Compound, Space group, System, Method, Remark, Net moment [μB per atom]
Hf₂CoNi₆ intermetallic, -, "(001)-oriented film, ≈12-Å-thick layer with the outermost Ni substituted by Pt, indices in the ordered crystal's lattice basis", DFT-r2SCAN, -, 0.3
tetragonal CoPd₃Ni₄ intermetallic, #139, "(100) facet, slab thickness = 9.2 Å", DFT-HSE06, "doubtful: the cells may be in different spin or electronic states, so their differences needn't come from the stated change", 0.9
NaCl-type AmAs, -, -, DFT-PBEsol, -, 3.0
orthorhombic Ca₃FeN₃ (calcium iron nitride), #63, "(001) facet, slab thickness = 12.4 Å", DFT-r2SCAN, -, 0.4